Computed values

Q: What does DFT (PBEsol) give for a (111)-oriented surface of BMn2Rh6 (Fm-3m) (4.5-Å-thick slab)?
A: The work function Φ is 5.12 eV.

Task: estimate the DFT (LDA) result for a (010)-oriented surface of CoCu4Ni (Cm) (7.4-Å-thick slab).
Answer: work function Φ 4.53 eV

Task: estimate the DFT (PBEsol) result for a (110)-oriented surface of IrNiScTi (F-43m) (10.9-Å-thick slab).
Answer: work function Φ 3.91 eV

Q: What does DFT (PBEsol) give for a thin (110)-oriented layer of AuSn (≈15 Å thick, Sn → In substitution at the outermost Sn sites) (remark: doubtful)?
A: The work function Φ is 4.38 eV.

Task: estimate the DFT (r2SCAN) result for a (001)-oriented surface of Bi2HgSn2 (P-1) (11.5-Å-thick slab).
Answer: work function Φ 4.16 eV

Q: What does HISS give for the (100) surface of YbAg2Si2 (I4/mmm) (6.2 Å film) (remark: doubtful)?
A: The work function Φ is 4.13 eV.

Q: What does DFT (r2SCAN) give for a (001)-oriented surface of Cu2InSi (P21/m) (12.5-Å-thick slab)?
A: The work function Φ is 3.89 eV.

Task: estimate the N12 result for a (100)-oriented surface of FeLiN (Pmn21) (5.7-Å-thick slab).
Answer: work function Φ 3.14 eV

Q: What does hybrid DFT (HSE06) give for a (100)-oriented surface of Al4Ca (I4/mmm) (10.7-Å-thick slab)?
A: The work function Φ is 3.86 eV.

Task: estimate the hybrid DFT (HSE06) result for a (010)-oriented surface of Al3PtTaTi (Amm2) (11.6-Å-thick slab).
Answer: work function Φ 4.22 eV

Task: estimate the DFT (r2SCAN) result for the (001) surface of USb (Fm-3m) (9.1 Å film) (remark: doubtful: the cell isn't fully relaxed).
Answer: work function Φ 3.59 eV

Task: estimate the hybrid DFT (HSE06) result for a (001) film of Pt5Ni4 (about 8 Å thick ({210} on the underlying cubic axes)) (remark: doubtful).
Answer: work function Φ 4.77 eV

Task: estimate the DFT (PBEsol) result for As_S in a sheet of S2Ta (7.14% As doping) (remark: doubtful: the cells may differ in a second way, such as a distortion that only some of them made, so their differences needn't come from the stated change).
Answer: work function Φ 5.86 eV

Q: What does DFT (r2SCAN) give for a (010)-oriented surface of Au3In4Sb2 (Immm) (9.4-Å-thick slab)?
A: The work function Φ is 4.48 eV.

Task: estimate the optB88-vdW result for a (100)-oriented surface of LaMgPdSi2 (I-4m2) (12.5-Å-thick slab).
Answer: work function Φ 3.91 eV

Q: What does GAM give for a (100)-oriented surface of Ag2Al2La (P4/nmm) (11.0-Å-thick slab)?
A: The work function Φ is 3.60 eV.